- orthorhombic Sr-Ag-Ga-Sn compound Sr2Ag4GaSn3 (C222), substitutional barium on the strontium site (Ba_Sr), 1 of 6 replaced: HSE06 hybrid DFT DOS within ~0.4 eV of E_F 0.407 states/eV per atom
- trigonal SnB2O3F2 (P31m), substitutional lithium on the tin site (Li_Sn), 1 of 8 replaced: rVV10 substitution energy 0.39 eV
- orthorhombic CuGeNO (Pmc21), (010) facet, film thickness 6.7 Å: r2SCAN meta-GGA ionization potential (IP) 5.54 eV
- orthorhombic Ti-Ta-Co compound Ti2TaCo3 (Imma), (001) facet, film thickness 11.8 Å: DFT (PBEsol) DOS within ~0.2 eV of E_F 1.021 states/eV per atom
- orthorhombic ordered Mg0.25Cd0.75Se0.5Te0.5 (Cmm2), substitutional antimony on the cadmium site (Sb_Cd) (site 1 of 2), 1 of 12 replaced: r2SCAN+D3(BJ) net μ_spin per cell 1 Bohr magnetons, largest atomic spin magnetic moment 0.328 Bohr magnetons
- hexagonal Ta3Te4 (tantalum telluride) (P63/m), (0001) facet, film thickness 8.9 Å: DFT (PBEsol) E_vac − E_F 4.34 eV
- tetragonal B4P2AsSb (P-4m2), neutral phosphorus vacancy defect (Vac_P), relative to the pure elements, supercell of 32 atoms: r2SCAN+D4 (remark: doubtful: it includes the strain energy of another functional's geometry) formation energy 5.12 eV
- orthorhombic ordered ZnS0.5Se0.5 (Pmc21): r2SCAN+SOC theoretical largest energy gap near the Fermi level 2.021 eV, theoretical HOMO-LUMO gap 2.021 eV
- orthorhombic CoCuInSb (cobalt copper indium antimonide) (Pmn21): DFT (PBEsol) E_form 0.03 eV per atom
- CsSiTe3 (Cc), P substituting for Si (site 1 of 2), 1 in 8: DFT (PBEsol) theoretical HOMO-LUMO gap 0.000 eV
- Sn3Te2S2 (P-1): DFT (PBEsol) DOS within ~0.4 eV of E_F 0.365 states/eV per atom
- tetragonal CaAuCuGe2 (calcium gold copper germanide) (I-4m2): HSE06 hybrid DFT (remark: doubtful: it includes the strain energy of another functional's geometry) E_form -0.41 eV per atom